{"formula": "4H-carborundum", "case": "H_i–P_C, on the quasi-cubic site of C, net spin 1 μB at charge +1 and 0 μB at charge 0, in a metastable form at charge +1", "xc": "DD-r2SCAN", "remark": "one charge is never the lowest (negative U); such values missed their lab check", "luminescence band width at 0 K for capture of an electron by the defect with charge +1 [eV]": 0.60}
{"formula": "wurtzite aluminium nitride", "case": "Hf_Al, net spin 1 μB at charge 0 and 2 μB at charge -1", "xc": "HISS", "remark": "the spin is unsure; such values missed their lab check", "emission FWHM at 0 K for hole capture in charge state -1 [eV]": 0.52}
{"formula": "c-elemental silicon", "case": "Te_Si–Ge_Si, net spin 0 μB at charge +2 and 1 μB at charge +1", "xc": "HSE06 hybrid DFT", "remark": "such values missed their lab check", "luminescence band width at 0 K for capture of an electron by the defect with charge +2 [eV]": 0.07, "emission FWHM at 0 K for hole capture in charge state +1 [eV]": 0.07}
{"formula": "zinc-blende Si0.5Ge0.5", "case": "V_Ge–V_Ge, an ordered alloy, net spin 0 μB at charge 0 and 1 μB at charge -1", "xc": "HISS", "remark": "the same atoms are lower as another defect; the spin is unsure; may be a broken-symmetry spin state; such values missed their lab check", "luminescence band width at 0 K for capture of an electron by the defect with charge 0 [eV]": 0.15, "emission FWHM at 0 K for hole capture in charge state -1 [eV]": 0.14}
{"formula": "alpha-gallium(III) nitride", "case": "F_N–As_N, net spin 1 μB at charge +1 and 0 μB at charge 0", "xc": "r2SCAN meta-GGA", "remark": "one charge is never the lowest (negative U); such values missed their lab check", "emission FWHM at 0 K for hole capture in charge state 0 [eV]": 0.40}
{"formula": "zinc-blende gallium(III) arsenide", "sg": "No. 216", "case": "H_i–As_Ga, net spin 0 μB at charge +1 and 1 μB at charge 0, in a metastable form at charge +1", "xc": "HISS", "remark": "one charge is never the lowest (negative U); such values missed their lab check", "luminescence band width at 0 K for capture of an electron by the defect with charge +1 [eV]": 0.14, "emission FWHM at 0 K for hole capture in charge state 0 [eV]": 0.13}
{"formula": "monoclinic hafnium dioxide", "sg": "No. 14", "case": "H_i–S_O, on the O site with 3 Hf neighbours at a mean 2.08 Å, net spin 0 μB at charge +1 and 1 μB at charge 0", "xc": "HSE06 hybrid DFT", "remark": "one charge is never the lowest (negative U); the host also self-traps holes; such values missed their lab check", "emission FWHM at 0 K for hole capture in charge state 0 [eV]": 0.52}
{"formula": "MgO", "sg": "Fm-3m", "case": "Ag on Mg's site, net spin 1 μB at charge +2 and 2 μB at charge +1", "xc": "HISS", "remark": "such values missed their lab check", "luminescence band width at 0 K for capture of an electron by the defect with charge +2 [eV]": 0.79}
{"formula": "sinoite (disilicon dinitride oxide)", "case": "Sb_Si, net spin 1 μB at charge -2 and 0 μB at charge -3, in a metastable form at charge -2", "xc": "r2SCAN meta-GGA", "remark": "one charge is never the lowest (negative U); the same atoms are lower as another defect; such values missed their lab check", "emission FWHM at 0 K for hole capture in charge state -3 [eV]": 0.55}
{"formula": "α-Al2O3", "sg": "R-3c", "case": "Mg on Al's site next to a vacancy of O, net spin 0 μB at charge +1 and 1 μB at charge 0", "xc": "r2SCAN meta-GGA", "remark": "such values missed their lab check", "luminescence band width at 0 K for capture of an electron by the defect with charge +1 [eV]": 0.76, "emission FWHM at 0 K for hole capture in charge state 0 [eV]": 0.75}
{"formula": "β-Si3N4", "sg": "P63/m", "case": "B on Si's site next to O on N's site, on the N site with 3 Si neighbours at a mean 1.74 Å, net spin 1 μB at charge -1 and 0 μB at charge -2, in a metastable form at charge -2", "xc": "HSE06 hybrid DFT", "remark": "one charge is never the lowest (negative U); the pair isn't bound at some charges; such values missed their lab check", "emission FWHM at 0 K for hole capture in charge state -2 [eV]": 0.82}
{"formula": "bixbyite indium sesquioxide", "case": "V_In–Zn_In, on the In site with 6 O neighbours at a mean 2.18 Å and the In site with 6 O neighbours at a mean 2.19 Å, net spin 4 μB at charge +2 and 3 μB at charge +1", "xc": "HISS", "remark": "the same atoms are lower as another defect; the spin is unsure; such values missed their lab check", "luminescence band width at 0 K for capture of an electron by the defect with charge +2 [eV]": 0.50}
{"formula": "rutile germanium oxide", "sg": "No. 136", "case": "Pd_Ge, net spin 0 μB at charge 0 and 1 μB at charge -1", "xc": "HSE06 hybrid DFT", "remark": "such values missed their lab check", "emission FWHM at 0 K for hole capture in charge state -1 [eV]": 0.64}
{"formula": "cubic gallium(III) phosphide", "case": "Mo_Ga, net spin 1 μB at charge 0 and 0 μB at charge -1", "xc": "r2SCAN meta-GGA", "remark": "such values missed their lab check", "luminescence band width at 0 K for capture of an electron by the defect with charge 0 [eV]": 0.12, "emission FWHM at 0 K for hole capture in charge state -1 [eV]": 0.12}
{"formula": "beta-Ga2O3", "sg": "C2/m", "case": "Ti on Ga's site next to interstitial H, on the Ga site with 6 O neighbours at a mean 2.00 Å, net spin 0 μB at charge +2 and 1 μB at charge +1, in a metastable form at charge +1", "xc": "r2SCAN meta-GGA", "remark": "the pair isn't bound at some charges; the host also self-traps holes; such values missed their lab check", "emission FWHM at 0 K for hole capture in charge state +1 [eV]": 0.56}
{"formula": "low quartz (silicon dioxide)", "case": "H_i–S_O, net spin 1 μB at charge +2 and 0 μB at charge +1, in a metastable form at charge +1", "xc": "DD-r2SCAN", "remark": "the same atoms are lower as another defect; the pair isn't bound at some charges; such values missed their lab check", "luminescence band width at 0 K for capture of an electron by the defect with charge +2 [eV]": 0.62}
{"formula": "rhombohedral perovskite lanthanum aluminum oxide", "case": "vanadium substituting for Al, net spin 2 μB at charge 0 and 3 μB at charge -1", "xc": "HISS", "remark": "such values missed their lab check", "emission FWHM at 0 K for hole capture in charge state -1 [eV]": 0.58}
{"formula": "zinc-blende indium(III) phosphide", "case": "In_P, net spin 2 μB at charge 0 and 1 μB at charge -1", "xc": "HISS", "remark": "such values missed their lab check", "luminescence band width at 0 K for capture of an electron by the defect with charge 0 [eV]": 0.17, "emission FWHM at 0 K for hole capture in charge state -1 [eV]": 0.16}
{"formula": "HfSiO4", "sg": "I41/amd", "case": "F on O's site, net spin 1 μB at charge 0 and 0 μB at charge -1", "xc": "DD-r2SCAN", "remark": "one charge is never the lowest (negative U); such values missed their lab check", "emission FWHM at 0 K for hole capture in charge state -1 [eV]": 0.76}
{"formula": "zinc-blende ZnS", "case": "Ni_Zn, net spin 2 μB at charge 0 and 1 μB at charge -1", "xc": "r2SCAN meta-GGA", "remark": "such values missed their lab check", "luminescence band width at 0 K for capture of an electron by the defect with charge 0 [eV]": 0.19, "emission FWHM at 0 K for hole capture in charge state -1 [eV]": 0.19}
{"formula": "antiferrodistortive strontium titanium oxide", "case": "Os_Ti, net spin 1 μB at charge -1 and 0 μB at charge -2", "xc": "r2SCAN meta-GGA", "remark": "depends on the cell's size; may include a distortion of the host itself; such values missed their lab check", "emission FWHM at 0 K for hole capture in charge state -2 [eV]": 0.41}
{"formula": "monoclinic ZrO2", "sg": "P21/c", "case": "Pd on Zr's site, net spin 0 μB at charge 0 and 1 μB at charge -1", "xc": "r2SCAN meta-GGA", "remark": "the host also self-traps holes; such values missed their lab check", "emission FWHM at 0 K for hole capture in charge state -1 [eV]": 0.53}
{"formula": "ZnTe", "sg": "F-43m", "case": "Sc on Zn's site, net spin 0 μB at charge +1 and 1 μB at charge 0", "xc": "r2SCAN meta-GGA", "remark": "such values missed their lab check", "luminescence band width at 0 K for capture of an electron by the defect with charge +1 [eV]": 0.12, "emission FWHM at 0 K for hole capture in charge state 0 [eV]": 0.12}
{"formula": "CuAu-I ordered In0.5Ga0.5As", "case": "As_Ga, net spin 0 μB at charge +2 and 1 μB at charge +1", "xc": "HSE06 hybrid DFT", "remark": "such values missed their lab check", "luminescence band width at 0 K for capture of an electron by the defect with charge +2 [eV]": 0.13}
{"formula": "ordered Hf0.5Zr0.5O2", "sg": "No. 7", "case": "H_i–W_Hf, net spin 2 μB at charge +1 and 1 μB at charge 0, in a metastable form at charge +1", "xc": "HISS", "remark": "a lower electronic state was found; one vibration describes it poorly; the host also self-traps holes; such values missed their lab check", "emission FWHM at 0 K for hole capture in charge state 0 [eV]": 0.60}
{"formula": "A-type lanthanum(III) oxide", "case": "C_O, net spin 1 μB at charge +1 and 2 μB at charge 0, in a metastable form at charge +1", "xc": "r2SCAN meta-GGA", "remark": "one charge is never the lowest (negative U); a lower electronic state was found; such values missed their lab check", "luminescence band width at 0 K for capture of an electron by the defect with charge +1 [eV]": 0.41}
{"formula": "cubic yttrium(III) oxide", "case": "V_Y, on the Y site with 6 O neighbours at a mean 2.28 Å, net spin 1 μB at charge -2 and 0 μB at charge -3", "xc": "DD-r2SCAN", "remark": "one charge is never the lowest (negative U); the host also self-traps holes; such values missed their lab check", "emission FWHM at 0 K for hole capture in charge state -3 [eV]": 0.51}
{"formula": "tungstenite (tungsten disulphide)", "sg": "No. 194", "case": "C_S, net spin 0 μB at charge 0 and 1 μB at charge -1", "xc": "HISS", "remark": "such values missed their lab check", "luminescence band width at 0 K for capture of an electron by the defect with charge 0 [eV]": 0.17, "emission FWHM at 0 K for hole capture in charge state -1 [eV]": 0.14}
{"formula": "carbon", "sg": "No. 227", "case": "Na_C, net spin 2 μB at charge -1 and 1 μB at charge -2", "xc": "HSE06 hybrid DFT", "remark": "the spin is unsure; such values missed their lab check", "luminescence band width at 0 K for capture of an electron by the defect with charge -1 [eV]": 0.11, "emission FWHM at 0 K for hole capture in charge state -2 [eV]": 0.13}
{"formula": "diamond-cubic germanium", "case": "O_i–V_Ge, net spin 0 μB at charge 0 and 1 μB at charge -1", "xc": "HISS", "remark": "such values missed their lab check", "luminescence band width at 0 K for capture of an electron by the defect with charge 0 [eV]": 0.09, "emission FWHM at 0 K for hole capture in charge state -1 [eV]": 0.09}